Rb2Co3Se4 (Fmmm, no. 69) by r²SCAN+rVV10 shifted to the HSE06 gap => computed offset of the absorption onset above the band gap 0.45 eV, photon energy at which the direct absorption coefficient reaches 10 μm⁻¹ 2.78 eV, linear absorption coefficient (direct transitions, 589 nm) 0.00 per μm, η_max of an ideal 0.5 μm thick solar cell (direct transitions only) 10.7 %
ScPSe2S2 (P-1, no. 2) by r²SCAN+rVV10 shifted to the HSE06 gap => computed offset of the absorption onset above the band gap 0.21 eV, photon energy at which the direct absorption coefficient reaches 10 μm⁻¹ 3.31 eV, linear absorption coefficient (direct transitions, 589 nm) 0.00 per μm, η_max of an ideal 0.5 μm thick solar cell (direct transitions only) 12.3 %
Sr2HgSbAs (Cmc21, no. 36) by r²SCAN shifted to the HSE06 gap with spin–orbit coupling => computed offset of the absorption onset above the band gap 0.03 eV, photon energy at which the direct absorption coefficient reaches 10 μm⁻¹ 1.64 eV, linear absorption coefficient (direct transitions, 589 nm) 15 per μm, η_max of an ideal 0.5 μm thick solar cell (direct transitions only) 8.6 %
PtGe2Te2Se2 (C2/m, no. 12) by r²SCAN shifted to the HSE06 gap with spin–orbit coupling => computed offset of the absorption onset above the band gap 0.09 eV, photon energy at which the direct absorption coefficient reaches 10 μm⁻¹ 1.22 eV, linear absorption coefficient (direct transitions, 589 nm) 63 per μm, η_max of an ideal 0.5 μm thick solar cell (direct transitions only) 9.4 %
SrCaPo2 (R-3m) by r²SCAN+rVV10 shifted to the HSE06 gap => computed offset of the absorption onset above the band gap 0.35 eV, photon energy at which the direct absorption coefficient reaches 10 μm⁻¹ 2.89 eV, linear absorption coefficient (direct transitions, 589 nm) 0.00 per μm, η_max of an ideal 0.5 μm thick solar cell (direct transitions only) 10.7 %
CaRu2O6 (Pnma) by r²SCAN shifted to the HSE06 gap => computed offset of the absorption onset above the band gap 0.05 eV, photon energy at which the direct absorption coefficient reaches 10 μm⁻¹ 1.91 eV, linear absorption coefficient (direct transitions, 589 nm) 25 per μm, η_max of an ideal 0.5 μm thick solar cell (direct transitions only) 31.2 %
CsRbGeTeS2 (C2/m, no. 12) by r²SCAN+rVV10 shifted to the HSE06 gap => computed offset of the absorption onset above the band gap 0.32 eV, photon energy at which the direct absorption coefficient reaches 10 μm⁻¹ 3.63 eV, linear absorption coefficient (direct transitions, 589 nm) 0.00 per μm, η_max of an ideal 0.5 μm thick solar cell (direct transitions only) 5.5 %
RbK2PtO2 (Pnnm, no. 58) by r²SCAN shifted to the HSE06 gap => computed offset of the absorption onset above the band gap 0.04 eV, photon energy at which the direct absorption coefficient reaches 10 μm⁻¹ 4.18 eV, linear absorption coefficient (direct transitions, 589 nm) 0.00 per μm, η_max of an ideal 0.5 μm thick solar cell (direct transitions only) 9.1 %